r2SCAN on HSE06 geometries predicts that Hf on Al's site next to Zr on Al's site in α-Al2O3 (R-3c) (charge -1, spin 1/2, about C1 symmetry, nucleus: Al with 6 O at 1.82 to 1.99 Å, 3.23 Å from the atom with the most spin) (remark: the isotropic part lacks core polarization) has an a_iso(²⁷Al) of 18.9 MHz and an axial part b of the aluminum-27 hyperfine interaction (A∥ = A_iso + 2b) of 0.39 MHz.
HSE06 hybrid DFT gives the (Ca_Al–Ca_Al) defect complex in wurtzite aluminium nitride (P6_3mc, no. 186) (charge +1, spin 3/2, about C1 symmetry, nucleus: Al with 4 N at 1.85 to 1.90 Å, 3.54 Å from the atom with the most spin) (remark: the ground state is unsure; the isotropic part lacks core polarization) an a_iso(²⁷Al) of -9.90 MHz and an axial part b of the aluminum-27 hyperfine interaction (A∥ = A_iso + 2b) of 0.27 MHz.
r2SCAN on HSE06 geometries predicts that the (Al_B–C_B) defect complex in h-boron nitride (at the measured lattice, charge 0, spin 1/2, about C1 symmetry, nucleus: Al with 4 N at 1.75 to 2.09 Å, part of the defect, 2.72 Å from the atom with the most spin) (remark: the isotropic part lacks core polarization) has an a_iso(²⁷Al) of 25.3 MHz and an axial part b of the aluminum-27 hyperfine interaction (A∥ = A_iso + 2b) of 2.62 MHz.